r2SCAN predicts that W2GaSi3 (space group P4mm) has a volume-specific absorption cross-section σ_abs/V of a small sphere in H₂O (400–700 nm) of 5.5 μm²/μm³ and a volume-specific absorption cross-section σ_abs/V of a small sphere in H₂O (700–1350 nm) of 5.7 μm²/μm³.
r2SCAN gives Au5Zn2 (space group Ibam) a volume-specific absorption cross-section σ_abs/V of a small sphere in H₂O (400–700 nm) of 21 μm²/μm³ and a volume-specific absorption cross-section σ_abs/V of a small sphere in H₂O (700–1350 nm) of 2.5 μm²/μm³.
r2SCAN gives HoIrIn (space group P-62m) a volume-specific absorption cross-section σ_abs/V of a small sphere in H₂O (400–700 nm) of 15 μm²/μm³ and a volume-specific absorption cross-section σ_abs/V of a small sphere in H₂O (700–1350 nm) of 5.4 μm²/μm³.
r2SCAN gives MAB phase manganese aluminium boride a volume-specific absorption cross-section σ_abs/V of a small sphere in H₂O (400–700 nm) of 16 μm²/μm³ and a volume-specific absorption cross-section σ_abs/V of a small sphere in H₂O (700–1350 nm) of 7.1 μm²/μm³.
r2SCAN predicts that GaAlGe (space group F-43m) has a volume-specific absorption cross-section σ_abs/V of a small sphere in H₂O (400–700 nm) of 6.2 μm²/μm³ and a volume-specific absorption cross-section σ_abs/V of a small sphere in H₂O (700–1350 nm) of 1.1 μm²/μm³.
r2SCAN gives MgNiB4 (space group Cmmm) a volume-specific absorption cross-section σ_abs/V of a small sphere in H₂O (400–700 nm) of 14 μm²/μm³ and a volume-specific absorption cross-section σ_abs/V of a small sphere in H₂O (700–1350 nm) of 8.8 μm²/μm³.
r2SCAN gives SrMg4 (space group I4/m) a volume-specific absorption cross-section σ_abs/V of a small sphere in H₂O (400–700 nm) of 16 μm²/μm³ and a volume-specific absorption cross-section σ_abs/V of a small sphere in H₂O (700–1350 nm) of 2.4 μm²/μm³.
r2SCAN gives Ca5Zn2Sn5 (space group Immm) a volume-specific absorption cross-section σ_abs/V of a small sphere in H₂O (400–700 nm) of 12 μm²/μm³ and a volume-specific absorption cross-section σ_abs/V of a small sphere in H₂O (700–1350 nm) of 4.8 μm²/μm³.